DFT results

Task: estimate the r2SCAN+rVV10 result for C16H20CuN14 (space group P-1, triclinic).
Answer: field gradient Vzz (Cu) -8.50 ×10²¹ V/m², field gradient's asymmetry (Cu) 0.07, quadrupole coupling size (Cu) 45.2 MHz and highest NQR line (Cu) 22.6 MHz

Q: What does r2SCAN give for Ba3O6RhSr (space group R-3c, rhombohedral)?
A: The field gradient Vzz (Ba) is -16.3 ×10²¹ V/m², the field gradient's asymmetry (Ba) is 0.50, the quadrupole coupling size (Ba) is 93.0 MHz, the highest NQR line (Ba) is 48.5 MHz, the field gradient Vzz (Sr) is -18.3 ×10²¹ V/m² and the field gradient's asymmetry (Sr) is 0.03.

Q: What does r2SCAN give for Sc4Fe3Ga16 (space group P4/mmm)?
A: The field gradient Vzz (Sc) is 1.04 ×10²¹ V/m², the field gradient's asymmetry (Sc) is 0.59, the quadrupole coupling size (Sc) is 5.56 MHz and the highest NQR line (Sc) is 1.15 MHz.

Q: What does r2SCAN give for BaCaO8Tc2 (space group P-3m1, trigonal)?
A: The field gradient Vzz (Ba) is -19.4 ×10²¹ V/m², the field gradient's asymmetry (Ba) is 0.02, the quadrupole coupling size (Ba) is 111 MHz, the highest NQR line (Ba) is 55.4 MHz, the field gradient Vzz (Ca) is -2.91 ×10²¹ V/m² and the field gradient's asymmetry (Ca) is 0.06.